Simulation summary

* Ga2AlP3 (space group #6), substitutional Cd impurity at the Al site (site 1 of 2), 1 out of 4: DFT (PBEsol) computed max. energy gap near E_F 1.257 eV, computed occupied-unoccupied gap 0.000 eV
* Cs3AuGe4 (space group #59), (001) slab, t_film = 12.2 Å: SevenNet-0 (machine-learned potential) surface energy 0.2 J/m²
* Zr6RhAl2 (space group P-62m), neutral H interstitial, 27-atom cell: r2SCAN meta-GGA maximum atomic displacement in the host lattice 0.149 Å
* BaSrMg4 (space group F-43m), neutral H interstitial, 24-atom cell, from the pure elements: LAK (remark: doubtful: it includes the strain energy of another functional's geometry) E_form -0.4 eV
* Rh2In5 (space group #12), neutral In vacancy defect (12-fold site), supercell of 28 atoms, under rhodium-rich conditions: HSE06 hybrid DFT (remark: doubtful: it includes the strain energy of another functional's geometry) E_form 0.2 eV
* CaRh3Sn2 (space group #183): DFT-LDA average DOS within approximately ±0.4 eV of the Fermi level 0.531 states/eV per atom
* Nb5Ga3 (space group #140), (101) slab, t_film = 9.0 Å: DFT (PBEsol) vacuum work function 4.2 eV
* Sr2MnCu3As4 (space group #115): PBEsol+DMFT (remark: not the ground state) largest screened d-shell local moment in the paramagnetic phase 3.648 Bohr magnetons, largest instantaneous d-electron local moment 3.756 Bohr magnetons
* Sc3Ru2PdIn3 (space group #189), (10-10) slab, t_film = 19.8 Å: r2SCAN+SOC vacuum work function 3.8 eV
* Au2Ga2Sn (space group #194): r2SCAN+SOC E_form -0.2 eV/atom
* ordered MgS0.2Te0.8 (space group #119), (100) slab, t_film = 4.5 Å: DFT (PBEsol) (remark: doubtful: the cells may differ in a second way, such as a distortion that only some of them made, so their differences needn't come from the stated change) electron affinity 3.4 eV
* Ni4CuAl5 (space group P4/mmm), (101) surface, 8.5 Å film: MACE-MPA-0 (machine-learned potential) surface energy 2.1 J/m²
* Cs2PdH2 (space group #58), neutral H vacancy defect, 30-atom cell, chemical potentials of the pure elements: PET-OMat-S+D3(BJ) (machine-learned potential) E_form 1.4 eV
* La2Pd6Al (space group #164), (10-10) slab, t_film = 19.8 Å: HSE12s (remark: doubtful: it includes the strain energy of another functional's geometry) surface energy 1.3 J/m²
* Pd3NiCu2 (space group #123): DFT (PBEsol) (remark: without LO-TO splitting) highest-frequency Γ mode without LO–TO splitting 230 cm-1
* MgYAl4 (space group #164), (10-10) slab, t_film = 9.5 Å: HSEsol (remark: doubtful) vacuum work function 3.4 eV